First-principles data

Pnma MoO₃(100) on top of P6₃mc CdSe(11-20); r2SCAN+rVV10 with HSE06 band edges; valence offset (film less substrate) -2.51 eV; conduction offset (film less substrate) -0.76 eV
P-4m2 AlInAs₂(100) [zincblende (110)] on top of I-42d CuAlTe₂(110); HSE (remark: not checked against measurements); valence offset (film less substrate) -0.21 eV; conduction offset (film less substrate) -0.91 eV
Pnma SrCaSi(001) on P-62m CaAgAs(10-10); r2SCAN+rVV10 with HSE06 band edges; valence offset (film less substrate) -0.31 eV
P-4m2 InGaAs₂(001) [zincblende (100)] on top of Fm-3m MgS(100); r2SCAN+rVV10 with HSE06 band edges; valence offset (film less substrate) 2.06 eV; conduction offset (film less substrate) -1.21 eV
Fm-3m GeTe(100) on top of F-43m SiGe(110); r2SCAN+rVV10 with HSE06 band edges; valence offset (film less substrate) 0.58 eV; conduction offset (film less substrate) -0.15 eV
Ia-3 In₂O₃(110) on top of P2/c MgWO₄(110); r2SCAN+rVV10 with HSE06 band edges; valence offset (film less substrate) 0.48 eV; conduction offset (film less substrate) -1.73 eV
P-4m2 InGaSb₂(001) [zincblende (100)] on top of F-43m CdSe(100), fit 3; r2SCAN+rVV10 with HSE06 band edges (remark: not checked against measurements); valence offset (film less substrate) 1.25 eV; conduction offset (film less substrate) -0.02 eV
P-6m2 InSe(0001) on top of Fm-3m PbS(111); r2SCAN+rVV10 with HSE06 band edges; valence offset (film less substrate) -1.05 eV
I4/mcm CsN₃(100) on top of P-31m CaSb₂O₆(10-11); r2SCAN+rVV10 with HSE06 band edges; valence offset (film less substrate) 1.41 eV; conduction offset (film less substrate) 2.01 eV
I4/mmm Li₂CN₂(101) on top of P-3m1 CaMg₂N₂(0001); r2SCAN+rVV10 with HSE06 band edges; valence offset (film less substrate) -2.10 eV; conduction offset (film less substrate) -0.49 eV
I-42d ZnSnAs₂(110) on top of F-43m CdSe(110); r2SCAN+rVV10 with HSE06 band edges (remark: not checked against measurements); valence offset (film less substrate) 0.86 eV; conduction offset (film less substrate) 0.11 eV
Fm-3m TbN(100) on top of P3₁21 AlAsO₄(01-12); r2SCAN+rVV10 with HSE06 band edges (remark: 4f levels left out); valence offset (film less substrate) 3.69 eV; conduction offset (film less substrate) -1.82 eV
Fm-3m RbF(100) on R-3m KNdS2(10-14); r2SCAN+rVV10 with HSE06 band edges (remark: 4f levels left out); valence offset (film less substrate) -4.13 eV; conduction offset (film less substrate) 0.53 eV
F-43m ZnTe(110) on top of I-42d CuInTe₂(110); r2SCAN+rVV10; valence offset (film less substrate) -0.52 eV
F-43m GaAs(110) on top of I-42d CuGaSe₂(110); r2SCAN+rVV10 with dielectric-dependent hybrid r2SCAN band edges; valence offset (film less substrate) 0.19 eV
I4/mmm Ba₂ZnN₂(110) on top of P2/c ScNbO₄(010); r2SCAN+rVV10 with HSE06 band edges; valence offset (film less substrate) 3.11 eV; conduction offset (film less substrate) -0.85 eV